An O atom (neighbours Ga at 2.00 Å (which has 4 O), Ga at 2.12 Å (5 O), In at 2.21 Å (5 O), In at 2.32 Å (6 O); 2.07 Å from the defect) at an O vacancy (charge +1; the missing O was bonded to 3 In and 1 Ga; nearest metals Ga at 2.1 Å, In at 2.1 Å, In at 2.3 Å, In at 2.5 Å and Ga at 3.3 Å) in a-InGaO (In:Ga = 1:1) was studied in DFT-r2SCAN (remark: a learned potential made the glass; this form is never the stable one in HSE06), where its net s spin on the atom (in its PAW sphere) equals 0.007 electrons and its net p spin on the atom (in its PAW sphere) equals 0.042 electrons.
An O atom (neighbours Ga at 1.85 Å (which has 4 O), Ga at 1.86 Å (3 O), Zn at 2.00 Å (5 O); 3.38 Å from the defect) at an O vacancy (charge +1; the missing O was bonded to 2 Ga and 2 Zn; nearest metals Zn at 1.9 Å, Ga at 2.0 Å, Ga at 2.5 Å, Zn at 2.6 Å and Zn at 3.1 Å) in a-GaZnO (Ga:Zn = 1:1) was studied in HSE06 on r²SCAN geometries (remark: a learned potential made the glass; this form is never the stable one in HSE06), where its net s spin on the atom (in its PAW sphere) equals 0.003 electrons and its net p spin on the atom (in its PAW sphere) equals 0.048 electrons.
An O atom (neighbours Ga at 1.86 Å (which has 4 O), Zn at 2.06 Å (5 O), Zn at 2.13 Å (4 O), Zn at 2.15 Å (4 O); 2.4 Å from the defect) at interstitial H (charge 0; as H on metal; nearest metals Zn at 1.7 Å, Zn at 1.7 Å, Zn at 2.6 Å, Zn at 2.7 Å and Zn at 3.0 Å) in non-crystalline InGaZnO₄ formed by cooling at 270 kelvin per picosecond was studied in LAK on r²SCAN geometries (remark: a learned potential made the glass; this form is never the stable one in HSE06), where its net s spin on the atom (in its PAW sphere) equals 0.004 electrons and its net p spin on the atom (in its PAW sphere) equals 0.079 electrons.
Within LAK on r²SCAN geometries, a Zn atom (neighbours O at 1.94, 2.00, 2.02 and 2.21 Å; H at 1.69 Å; nearest metal In at 2.91 Å; 1.69 Å from the defect) at interstitial H (charge 0; as H on metal; nearest metals Zn at 1.7 Å, In at 2.2 Å, Zn at 2.6 Å, Ga at 3.0 Å and Ga at 3.2 Å) in a-InGaZnO (In:Ga:Zn = 5:1:3) (remark: a learned potential made the glass; the structure isn't a minimum in HSE06; this form is never the stable one in HSE06) is found to have a net s spin on the atom (in its PAW sphere) of -0.011 electrons, a net p spin on the atom (in its PAW sphere) of 0.005 electrons and a net d spin on the atom (in its PAW sphere) of 0.088 electrons.
An In atom (neighbours O at 2.09, 2.09, 2.11, 2.19 and 2.24 Å; nearest metal Zn at 3.09 Å; 2.74 Å from the defect) at interstitial H (charge 0; as unbonded H; nearest metals Zn at 2.3 Å, Ga at 2.5 Å, Zn at 2.7 Å, Ga at 2.7 Å and In at 2.7 Å) in a-InGaZnO (In:Ga:Zn = 1:2:1) was studied in DFT-r2SCAN (remark: a learned potential made the glass; this form is never the stable one in HSE06), where its net s spin on the atom (in its PAW sphere) equals -0.003 electrons, its net p spin on the atom (in its PAW sphere) equals -0.003 electrons and its net d spin on the atom (in its PAW sphere) equals 0.000 electrons.
An O atom (neighbours Ga at 1.82 Å (which has 3 O), Ga at 1.99 Å (5 O), In at 2.18 Å (5 O); 5.64 Å from the defect) at an O vacancy holding one H (charge 0; as H on metal; the missing O was bonded to 1 In, 1 Ga and 2 Zn; nearest metals Zn at 1.7 Å, Zn at 1.9 Å, Ga at 2.2 Å, In at 2.4 Å and Ga at 3.5 Å) in amorphous In-Ga-Zn oxide (In:Ga:Zn = 1:4:1) was studied in DFT-r2SCAN (remark: a learned potential made the glass; this form is never the stable one in HSE06), where its net s spin on the atom (in its PAW sphere) equals 0.005 electrons and its net p spin on the atom (in its PAW sphere) equals 0.086 electrons.
A Zn atom (neighbours O at 1.91, 1.91 and 2.05 Å; nearest metal Zn at 2.87 Å; 1.92 Å from the defect) with the most spin in its sphere at an O vacancy (charge +1; the missing O was bonded to 1 In and 2 Zn; nearest metals Zn at 1.9 Å, Zn at 1.9 Å, In at 2.3 Å, Zn at 2.8 Å and Zn at 3.1 Å) in amorphous In-Ga-Zn oxide (In:Ga:Zn = 5:1:6) was studied in LAK on r²SCAN geometries (remark: a learned potential made the glass; it may ionize in a larger cell; this form is never the stable one in HSE06), where its net s spin on the atom (in its PAW sphere) equals 0.035 electrons, its net p spin on the atom (in its PAW sphere) equals 0.042 electrons and its net d spin on the atom (in its PAW sphere) equals 0.012 electrons.
Within DFT-r2SCAN, a Zn atom (neighbours O at 1.89, 1.96 and 2.19 Å; nearest metal Ga at 2.52 Å; 4.31 Å from the defect) with the most spin in its sphere at an O vacancy holding one H (charge 0; as H on metal; the missing O was bonded to 3 Ga; nearest metals Ga at 1.5 Å, Ga at 2.0 Å, Ga at 2.7 Å, Zn at 2.8 Å and Zn at 3.4 Å) in amorphous Ga-Zn oxide (Ga:Zn = 2:1) (remark: a learned potential made the glass; this form is never the stable one in HSE06) is found to have a net s spin on the atom (in its PAW sphere) of 0.115 electrons, a net p spin on the atom (in its PAW sphere) of 0.073 electrons and a net d spin on the atom (in its PAW sphere) of -0.004 electrons.
An H atom (neighbours Zn at 1.82 Å (which has 4 O), Zn at 1.82 Å (4 O); nearest O at 2.35 and 2.65 Å) at interstitial H (charge 0; as H on metal; nearest metals Zn at 1.8 Å, Zn at 1.8 Å, Zn at 2.9 Å, Zn at 3.1 Å and In at 3.6 Å) in amorphous In-Zn oxide (In:Zn = 1:1) was studied in DFT-r2SCAN (remark: a learned potential made the glass; this form is never the stable one in HSE06), where its net s spin on the atom (in its PAW sphere) equals 0.188 electrons.
Within LAK on r²SCAN geometries, an O atom (neighbours Ga at 1.93 Å (which has 5 O), In at 2.08 Å (4 O), In at 2.24 Å (6 O), In at 2.30 Å (5 O); 2.91 Å from the defect) at an O vacancy (charge +1; the missing O was bonded to 3 In; nearest metals In at 2.1 Å, In at 2.3 Å, In at 2.4 Å, In at 2.8 Å and Ga at 3.7 Å) in a-InGaO (In:Ga = 3:1) (remark: a learned potential made the glass; it may ionize in a larger cell; this form is never the stable one in HSE06) is found to have a net s spin on the atom (in its PAW sphere) of 0.007 electrons and a net p spin on the atom (in its PAW sphere) of 0.060 electrons.
Within DFT-r2SCAN, an O atom (neighbours Ga at 1.86 Å (which has 3 O), Ga at 1.88 Å (5 O), Ga at 1.91 Å (4 O); 2.6 Å from the defect) at an O vacancy holding one H (charge 0; as H on metal; the missing O was bonded to 3 Ga; nearest metals Ga at 1.9 Å, Ga at 2.0 Å, Ga at 3.0 Å, Ga at 3.0 Å and Ga at 3.0 Å) in amorphous Ga2O3 (remark: a learned potential made the glass; this form is never the stable one in HSE06) is found to have a net s spin on the atom (in its PAW sphere) of 0.011 electrons and a net p spin on the atom (in its PAW sphere) of 0.055 electrons.
An In atom (neighbours O at 2.11, 2.11, 2.11 and 2.17 Å; nearest metal Zn at 3.07 Å; 2.05 Å from the defect) with the most spin in its sphere at an O vacancy (charge +1; the missing O was bonded to 1 In, 1 Ga and 2 Zn; nearest metals Zn at 1.8 Å, In at 2.0 Å, Zn at 2.3 Å, Ga at 2.5 Å and Zn at 3.2 Å) in amorphous In-Ga-Zn oxide (In:Ga:Zn = 1:1:2) was studied in DFT-r2SCAN (remark: a learned potential made the glass; it may ionize in a larger cell; this form is never the stable one in HSE06), where its net s spin on the atom (in its PAW sphere) equals 0.073 electrons, its net p spin on the atom (in its PAW sphere) equals 0.038 electrons and its net d spin on the atom (in its PAW sphere) equals 0.010 electrons.
An In atom (neighbours O at 2.07, 2.19, 2.26 and 2.61 Å; nearest metal Zn at 2.89 Å; 2.74 Å from the defect) with the most spin in its sphere at an O vacancy holding one H (charge 0; as H on metal; the missing O was bonded to 1 In, 1 Ga and 1 Zn; nearest metals Ga at 1.8 Å, Zn at 1.9 Å, In at 2.7 Å, Zn at 3.0 Å and Zn at 3.3 Å) in a-InGaZnO (In:Ga:Zn = 2:1:2) was studied in DFT-r2SCAN (remark: a learned potential made the glass; it may ionize in a larger cell; this form is never the stable one in HSE06), where its net s spin on the atom (in its PAW sphere) equals 0.203 electrons, its net p spin on the atom (in its PAW sphere) equals 0.079 electrons and its net d spin on the atom (in its PAW sphere) equals -0.001 electrons.
Within DFT-r2SCAN, an In atom (neighbours O at 2.15, 2.19, 2.21 and 2.24 Å; nearest metal Ga at 3.12 Å; 2.0 Å from the defect) with the most spin in its sphere at an O vacancy holding one H (charge 0; as H on metal; the missing O was bonded to 1 In, 1 Ga and 1 Zn; nearest metals Ga at 1.9 Å, In at 2.0 Å, Zn at 2.3 Å, In at 2.8 Å and Ga at 3.0 Å) in a-InGaZnO (In:Ga:Zn = 3:2:1) (remark: a learned potential made the glass; it may ionize in a larger cell; this form is never the stable one in HSE06) is found to have a net s spin on the atom (in its PAW sphere) of 0.146 electrons, a net p spin on the atom (in its PAW sphere) of 0.072 electrons and a net d spin on the atom (in its PAW sphere) of 0.003 electrons.
Within HSE06 on r²SCAN geometries, a Zn atom (neighbours O at 1.91, 2.04 and 2.08 Å; nearest metal Zn at 2.58 Å; 2.01 Å from the defect) with the most spin in its sphere at an O vacancy holding one H (charge 0; as H on metal; the missing O was bonded to 4 Zn; nearest metals Zn at 2.0 Å, Zn at 2.0 Å, Zn at 2.0 Å, Zn at 2.2 Å and Zn at 3.2 Å) in a-InGaZnO (In:Ga:Zn = 1:3:6) (remark: a learned potential made the glass; it may ionize in a larger cell; this form is never the stable one in HSE06) is found to have a net s spin on the atom (in its PAW sphere) of 0.096 electrons, a net p spin on the atom (in its PAW sphere) of 0.065 electrons and a net d spin on the atom (in its PAW sphere) of 0.003 electrons.
Within HSE06 on r²SCAN geometries, a Ga atom (neighbours O at 1.85, 1.86, 1.91 and 1.94 Å; H at 1.95 Å; nearest metal In at 2.99 Å; 1.92 Å from the defect) at an O vacancy holding one H (charge 0; as H on metal; the missing O was bonded to 2 Ga and 1 Zn; nearest metals Ga at 1.9 Å, Zn at 1.9 Å, Ga at 2.5 Å, Ga at 3.2 Å and In at 3.4 Å) in a-InGaZnO (In:Ga:Zn = 1:3:2) (remark: a learned potential made the glass; this form is never the stable one in HSE06) is found to have a net s spin on the atom (in its PAW sphere) of 0.004 electrons, a net p spin on the atom (in its PAW sphere) of 0.005 electrons and a net d spin on the atom (in its PAW sphere) of 0.002 electrons.